Computed values

At the r²SCAN on HSE06 geometries level, Mg on Ga's site next to interstitial F in wurtzite GaN (P63mc) (charge -1, spin 1/2, about Cs symmetry, nucleus: Ga with 4 N at 1.95 to 1.96 Å, 2.7 Å from the atom with the most spin) shows a nuclear quadrupole coupling constant (NQCC) of gallium-69 of 4.99 MHz and a ∫(ρ↑ − ρ↓) dV over the atom's Voronoi cell of -0.002 electrons.